Calculated properties

[r2SCAN+rVV10] HBr-covered InP(110) (2.0 HBr/nm², initially bare), removal of one surface atom as InBr(g), A = 1.47 nm² per surface cell (remark: not checked against measurements; an upper bound): E_removal (easiest site found, any ligands from the surface) = 3.12 eV
[PBEsol ΔSCF on r2SCAN+rVV10 geometries] Si(100)-(2×1), with one Cl on each dimer atom, O atom (in C2HF3O2; bonded to C, and to Si of the surface) of reacted CF3COOH (inserted into a surface Si-Si bond), coverage 0.85 per nm² (remark: not checked against measurements; other products may be lower): chemical shift ΔE_b of the oxygen 1s binding energy relative to oxygen bonded to carbon in CF3COOH vapour = -1.87 eV
[optB88-vdW//rev-vdW-DF2] CH2NH adsorbed on the Si-terminated TiSi(210) surface (b < c < a) (remark: the same calculation in rev-vdW-DF2 missed its lab check): adsorption energy (negative values indicate binding) = -1.60 eV, E_form (ref. CH4(g), NH3(g), H2(g)) = 0.74 eV
[HSE06 on r2SCAN geometries] a-InGaZnO4 (cooling rate 3 K/ps), O atom (neighbours Zn at 1.84 Å (which has 4 O), Ga at 1.88 Å (5 O), In at 2.14 Å (6 O); 2.32 Å from the defect) at an O vacancy (charge 0; the missing O was bonded to 1 In, 1 Ga and 2 Zn; nearest metals Ga at 1.6 Å, Zn at 1.9 Å, Zn at 2.5 Å, In at 2.5 Å and Ga at 3.5 Å) (remark: such values missed their lab check; a learned potential made the glass): ¹⁷O quadrupole coupling constant (C_Q) = -2.85 MHz, EFG tensor asymmetry = 0.77
[LAK on r2SCAN geometries] amorphous In-Ga oxide (In:Ga = 1:2), Ga atom (bonded to 4 O; to 5 O without the defect; 3.85 Å from the defect) at an O vacancy holding two H (charge 0; as two H on metals; the missing O was bonded to 1 In and 2 Ga; nearest metals Ga at 1.9 Å, In at 2.4 Å, In at 3.1 Å, Ga at 3.3 Å and Ga at 3.4 Å) (remark: such values missed their lab check; a learned potential made the glass; includes a lasting rearrangement of the glass): ⁷¹Ga quadrupole coupling C_Q (eQV_zz/h) = -23.4 MHz
[DFT (r2SCAN)] theta-alumina (C2/m), interstitial gallium (Ga_i) diffusion, path: the lowest for long-range travel along one line, charge +1 (remark: a rival form or path lies close; not checked against measurements): lowest eigenvalue of the saddle-point elastic dipole tensor relative to the orientation-averaged ground state (positive for lattice expansion) = -11.4 eV, intermediate principal value of the saddle-point elastic dipole tensor relative to the orientation-averaged ground state (positive = expansive) = 0.2 eV, highest principal value of the activation elastic dipole tensor (saddle point minus orientation-averaged ground state, positive for expansion) = 5.0 eV
[DFT (r2SCAN)] cubic iridium (Fm-3m), relaxed shear on the (111) plane in the [11-2] direction at a fixed hydrostatic pressure of −2 GPa, stress and strain measured from equilibrium at that pressure: strain normal to the shear plane at 1.4% shear strain = 0.0 %, strain normal to the shear plane at 3.5% shear strain = 0.1 %, strain normal to the shear plane at 7% shear strain = 0.4 %, strain normal to the shear plane at 10.5% shear strain = 0.9 %
[r2SCAN + T-matrix and Boltzmann transport] 3C-SiC (F-43m), Nb on Si's site, charge +1, no free-carrier scattering, 1e20 defects/cm³ (remark: this method missed its lab check on dopants that give free carriers; the defect's scattering is probably a little low): average phonon-defect scattering rate at 2 THz due to force-constant changes only = 0.19 ns⁻¹, average phonon-defect scattering rate at 3 THz due to force-constant changes only = 0.98 ns⁻¹, average phonon-defect scattering rate at 4 THz due to force-constant changes only = 3.3 ns⁻¹, average phonon-defect scattering rate at 6 THz due to force-constant changes only = 22 ns⁻¹, average phonon-defect scattering rate at 8 THz due to force-constant changes only = 90 ns⁻¹, average phonon-defect scattering rate at 12 THz due to force-constant changes only = 32 ns⁻¹
[B2GP-PLYP-D3(BJ)//ωB97X-D3(BJ)] gas-phase ion-pair formation e⁻ + GeH3(NMe2) → GeH3⁻ + NMe2⁺ + e⁻ (remark: not checked against measurements; a ground state's spin is unsure; the ion is taken intact, though it has a lower isomer): thermochemical reaction threshold ΔE(0 K) = 10.35 eV
[rev-vdW-DF2] the reaction CF3C(O)2CHC(O)CF2O* → CF3C(O)2CHC(O)CFO* + F* on Cu(111) (remark: this method missed its lab check; the saddle is mainly another motion than the bond's breaking): E_TS − E_IS, with the adsorbed reactant as initial state = 0.23 eV
[r2SCAN ΔSCF on r2SCAN+rVV10 geometries] clean RuAl(110), C atom (in CH3S; bonded to 3 H and S) of reacted MeSH (split into CH3S (on Ru) and H (on Ru)), surface coverage 1.00 nm⁻² (remark: its lab check passed, but had no case like this; other products may be lower): binding energy of the C 1s photoemission line (zero at the Fermi level, calibrated using one measured line) = 284.43 eV
[CCSD(T)//ωB97X-D3(BJ)] the gas-phase dissociative ionization e⁻ + BBr2I → BBrI + Br⁺ + 2 e⁻ (remark: not checked against measurements): thermochemical reaction threshold ΔE(0 K) = 15.81 eV
[HISS] interstitial O in amorphous In-Ga-Zn oxide (In:Ga:Zn = 2:1:1), at a site where it rests at charge 0 as a peroxide ion, with O bonded to In at 2.25 Å, In at 2.30 Å, In at 2.63 Å, and O bonded to In at 2.18 Å, In at 2.29 Å, In at 2.30 Å (remark: a learned potential made the glass; not checked against measurements, and a related check on crystals missed; a single hole may be bound too weakly; one site in one model; includes a lasting rearrangement of the glass): trap depth E_c − E_t (1−/0) = 0.70 eV, trap depth E_c − E_t (2−/1−) = 2.26 eV, trap level E_t − E_v (1−/0) = 2.46 eV, trap level E_t − E_v (2−/1−) = 0.90 eV
[PBE0-D3(BJ)//ωB97X-D3(BJ)] gas-phase ion-pair formation e⁻ + MoCpBr2 → MoBr2⁻ + Cp⁺ + e⁻ (remark: not checked against measurements): thermochemical reaction threshold ΔE(0 K) = 9.45 eV
[transition-state theory on HSE06-D3(BJ)//r2SCAN+rVV10] a-Si3N4 surface bearing 4.3 NH2 groups and 4.3 NH groups per nm², reaction N-H* + MoOF4 → N-MoOF3* + HF, supercell area 1.16 nm², p_gas = 10 Pa (remark: r2SCAN+rVV10 missed its lab check on sticking probabilities; an electron probably moves on adsorption; its edge-sharing tetrahedra may be unusually reactive; one patch of a glass that a learned potential made; the slab has a lower form; with estimated vibrations): Arrhenius activation energy referenced to the adsorbed state at 250 °C = 0.71 eV, log10 of the forward rate constant from the adsorbed state (s⁻¹) at 250 °C = 7.3
[ωB97M-V/C-PCM//B3LYP-D4] the aqueous cleavage of the B-O bond of B(OH)2-OSi(OH)3 (a cluster model of borosilicate glass) by water (helped by F⁻), 3 further explicit waters, etchant at 1 mol/L, associative path (remark: this method missed its lab check): free energy of the product complex with respect to the isolated reactants at 25 °C = -0.7 kJ mol⁻¹
[ωB97X-D3(BJ)] gas-phase proton-transfer reaction SiH(CH3)3 + HI → SiI(CH3)3 + H2: reaction entropy ΔS_r (298 K, 1 bar) = -26.6 J/(mol K), ZPE correction to ΔH_rxn = -6.0 kJ mol⁻¹
[scalar-relativistic r2SCAN] Mg–Nb pair (neutral atoms, isolated), lowest-lying state found, unrestricted orbitals: net number of unpaired electrons at 1.1 Å = 3, net number of unpaired electrons at 1.2 Å = 3, net number of unpaired electrons at 1.3 Å = 3, net number of unpaired electrons at 1.5 Å = 1
[optB88-vdW//rev-vdW-DF2] surface decomposition of SiClI* to SiCl* + I* on the Si termination of NbSi2(10-12) (remark: not checked against measurements): ΔE_rxn (species adsorbed separately) = -0.93 eV
[r2SCAN+rVV10//rev-vdW-DF2] the reaction CH2NH* → CHNH* + H* on Rh(111) (remark: the same calculation in rev-vdW-DF2 missed its lab check; the slab's lower magnetic state isn't used): E_TS − E_IS, with the adsorbed reactant as initial state = 0.39 eV, TS energy vs. gas-phase reactant = -1.57 eV
[r2SCAN + spin-orbit coupling] LaNi (Cmcm), r2SCAN structure, axes a < c < b: specific Sharvin conductance, (001) plane = 0.740 ×10¹⁵ S/m², specific Sharvin conductance, (100) plane = 0.611 ×10¹⁵ S/m², specific Sharvin conductance, (010) plane = 0.438 ×10¹⁵ S/m², specific Sharvin conductance, (110) plane = 0.600 ×10¹⁵ S/m², specific Sharvin conductance, (101) plane = 0.708 ×10¹⁵ S/m², specific Sharvin conductance, (011) plane = 0.706 ×10¹⁵ S/m²
[binary-encounter-Bethe (BEB) theory on Hartree-Fock orbitals with an ωB97M-V threshold] gaseous BMe(OtBu), name: (tert-butoxo)(methyl)boron (remark: not checked against measurements): total electron-impact ionization cross section at 50 eV = 15.3 Å², total electron-impact ionization cross section at 70 eV = 16.5 Å², total electron-impact ionization cross section at 100 eV = 16.2 Å², total electron-impact ionization cross section at 200 eV = 13.0 Å², total electron-impact ionization cross section at 500 eV = 7.65 Å², total electron-impact ionization cross section at 1000 eV = 4.65 Å²
[HSE06 ΔSCF on r2SCAN+rVV10 geometries] α-cristobalite SiO2(101) with OSiMe3 and OH coverages of 2.4 and 2.4 nm⁻², Cl atom (bonded to Ta; Cl-Ta 2.26 Å) of intact adsorbed TaCl5, surface coverage 0.61 nm⁻² (remark: its lab check passed, but had no case like this; one of several forms of this termination): binding energy E_b of the chlorine 2p3/2 level with respect to the vacuum level of the surface without adsorbates (calibrated to one measured line) = 204.70 eV
[rev-vdW-DF2] SiH2SiH2 adsorbed on Co/Si-terminated CoSi(100) precovered with 12.8 Si per nm², 1.17 nm² cell (remark: this method missed its lab check on clean surfaces; the surface itself rearranges): formation energy (reference species: SiH4(g), H2(g)) = -0.79 eV, coverage-induced change in adsorption energy from the clean surface (positive if weaker) = 1.37 eV
[r2SCAN-D4//ωB97X-D3(BJ)] the gas-phase dissociative ionization e⁻ + NbOCl2 → NbOCl⁺ + Cl + 2 e⁻ (remark: not checked against measurements): thermochemical reaction threshold ΔE(0 K) = 12.79 eV
[PBEsol + Boltzmann transport with a constant relaxation time] YCu2Si2 (I4/mmm), r2SCAN structure (remark: the same calculation in r2SCAN missed its lab check on Hall coefficients for a constant mean free path): ordinary R_H at 295 K (H ∥ a, low-field limit, negative if electron-like) = 2.13 ×10⁻¹⁰ m³/C, ordinary Hall resistivity per unit field ρ_H/B at 295 K for weak B along c (negative for electron-like conduction) = 1.25 ×10⁻¹⁰ m³/C, orientationally averaged weak-field ordinary Hall coefficient at 295 K = 1.84 ×10⁻¹⁰ m³/C
[r2SCAN+rVV10] free-standing (101) slab of nonpolar orthorhombic (Pbcn) ZrO2 with 3 cation layers, Miller indices referred to a 5.0 × 5.6 × 5.2 Å cell, clean surface (remark: not checked against measurements; the Pbcn crystal isn't quite a minimum; the film left that phase as it relaxed, and what it became depends on the search): interplanar spacing of cation planes 1 and 2, indexed from the surface with the higher vacuum energy level = 2.238 Å, interplanar spacing of cation planes 2 and 3, indexed from the surface with the higher vacuum energy level = 1.188 Å
[harmonic transition-state theory on optB88-vdW//rev-vdW-DF2] the reaction CH2CC* → CHCC* + H* on Si-terminated TaSi2(10-12) (remark: the same calculation in rev-vdW-DF2 missed its lab check on barriers; the surface itself rearranges): log10(k_rev/s⁻¹) at 300 °C, per site at unit coverages = 4.2
[transition-state theory on r2SCAN+rVV10] bare Mo(110) slab, Mo(C6H6)2 adsorbed on a full inhibitor layer of aniline (bound by aniline → C6H6N* + ½ H2; 2.6 per nm²), less one molecule per cell,, supercell area 1.54 nm², p_gas = 10 Pa (remark: not checked against measurements; a structure isn't fully relaxed; with estimated vibrations): log₁₀ of the equilibrium fractional surface coverage of the undissociated molecule at 250 °C, reactions excluded = 0.0
[ωB97M-V/SMD//B3LYP-D4] aqueous oxidation of the Si-C bond of SiF3-CH3 (a cluster model of a low-k organosilicate) by peracetic acid, explicit solvation by 3 extra H2O, etchant conc. 1 M, nonconcerted oxidation, alternate mechanism to the lowest found (remark: this method missed its lab check; probably too high, as this functional overestimates saddles with a long O-O bond): Gibbs free energy barrier at 25 °C (largest rise from the reactants or any preceding minimum) = 139.1 kJ mol⁻¹
[harmonic transition-state theory on RPBE//rev-vdW-DF2] scission of SiClN(CH3)2* into SiN(CH3)2* and Cl* on the (100) face of the δ phase of Ni2Si terminated by Ni (axes b < a < c): log10 k_fwd (s⁻¹) at 200 °C = 11.2, log10 k_fwd (s⁻¹) at 300 °C = 11.7, log10 k_fwd (s⁻¹) at 400 °C = 12.0, log10(k_rev/s⁻¹) at 300 °C, per site at unit coverages = 10.3
[r2SCAN-D4//ωB97X-D3(BJ)] process GaH(NH2)2(g) + e⁻ → Ga(NH2)2(g) + H⁺(g) + 2e⁻ (remark: not checked against measurements): thermochemical reaction threshold ΔE(0 K) = 17.03 eV